Computed values

* Ir4Ga3Al (P4/mmm): DFT (r2SCAN) average interband ε₂ between 800 and 2500 nm 27